First-principles data

[GGA-PBEsol] C at the Σ27 (115)[1-10] symmetric tilt grain boundary in fcc Cu, one solute atom per 1.00 nm² (remark: the same calculation in r2SCAN missed its lab check): energy change on moving the solute from an interstitial site in bulk Cu to the most stable segregation site = -0.59 eV